At the r²SCAN+rVV10 level, a shorted capacitor of polar (Pca21) ZrO2 (001) between W(110) electrodes (8 cation planes thick, bcc W strained to fit the film, abrupt single-domain model, polarization counted from cubic fluorite, with 1/2 N added for each outermost cation at its top interface, polarized toward the top interface, at the interface that the polarization points away from) (remark: not checked against measurements) shows a number of contacts per unit area between film O and electrode W atoms of 17.5 per nm², a closest O(film)···W(electrode) contact of 2.04 Å, a mean contact distance between the film's oxygen and the electrode's tungsten atoms of 2.16 Å, a number of contacts per unit area between film Zr and electrode W atoms of 28.8 per nm², a closest Zr(film)···W(electrode) contact of 2.98 Å and a mean contact distance between the film's zirconium and the electrode's tungsten atoms of 3.45 Å.